Calculated properties

## Ru (0001), bare, reaction Ta(NMe2)5 → Ta(NMe2)4* + NMe2* (Ta(NMe2)5 = pentakis(dimethylamido)tantalum) at a full inhibitor layer of aniline (bound by aniline → C6H6N* + ½ H2; 1.9 per nm²), less one molecule per cell,, surface cell area 1.57 nm², p = 10 Pa
transition-state theory on optB88-vdW//r²SCAN+rVV10 results
remark: not checked against measurements; an unconfirmed saddle; the product can fall back, so it assumes a further step that takes 1 s; with estimated vibrations
log10(net TOF / s⁻¹) at 150 °C, without competing reactions: -4.8
log10(net TOF / s⁻¹) at 250 °C, without competing reactions: -7.4
log10(net TOF / s⁻¹) at 350 °C, without competing reactions: -9.3

## amorphous SiO₂ with 4.1 OH per 100 Å² of surface, reaction [C2H3O2]* + Ru(EtCp)(dmpd) → dmpd* + [C2H3O2]Ru(EtCp)* (Ru(EtCp)(dmpd) = (2,4-dimethylpentadienyl)(ethylcyclopentadienyl)ruthenium) at a full inhibitor layer of acetic acid (bound by AcOH + OH* → C2H3O2* + H2O; 3.4 per nm²), surface cell area 1.45 nm², p = 10 Pa
transition-state theory on optB88-vdW//r²SCAN+rVV10 results
remark: not checked against measurements; a higher saddle may lie on the way; crowded by its periodic images; from a constrained structure, not a true saddle; one patch of a glass that a learned potential made; the slab has a lower form; with estimated vibrations
log10(net TOF / s⁻¹) at 150 °C, without competing reactions: -24.5
log10(net TOF / s⁻¹) at 250 °C, without competing reactions: -20.2
log10(net TOF / s⁻¹) at 350 °C, without competing reactions: -17.2

## bare TiN(100), reaction BuNH2 → C4H10N* + H* (by C-H scission, with the H going to the surface's N; BuNH2 = butylamine), 1.16 nm² cell, gas at 10 Pa
transition-state theory on rev-vdW-DF2//r²SCAN+rVV10 results
remark: this method missed its lab check on sticking probabilities; the product can fall back, so it assumes a further step that takes 1 s; with estimated vibrations
log10(net TOF / s⁻¹) at 150 °C, without competing reactions: -15.1
log10(net TOF / s⁻¹) at 250 °C, without competing reactions: -14.8
log10(net TOF / s⁻¹) at 350 °C, without competing reactions: -14.6
log10(net TOF / s⁻¹) at 450 °C, without competing reactions: -14.5

## amorphous Si3N4 with 4.3 NH2 and 4.3 NH per nm², reaction N-H* + HfCp(NMe2)3 → N-Hf(C5H5)(NMe2)2* + HNMe2 (HfCp(NMe2)3 = (cyclopentadienyl)tris(dimethylamido)hafnium) at a full inhibitor layer of pivalic acid (bound by tBuCOOH + NH2* → C5H9O2* + NH3; 3.4 per nm²), 1.16 nm² cell, gas at 10 Pa
transition-state theory on optB88-vdW//r²SCAN+rVV10 results
remark: not checked against measurements; from a constrained structure, not a true saddle; its edge-sharing tetrahedra may be unusually reactive; one patch of a glass that a learned potential made; the final products' energy is unknown; the slab has a lower form; with estimated vibrations
log10(net TOF / s⁻¹) at 150 °C, without competing reactions: -118.5
log10(net TOF / s⁻¹) at 250 °C, without competing reactions: -96.6
log10(net TOF / s⁻¹) at 350 °C, without competing reactions: -81.8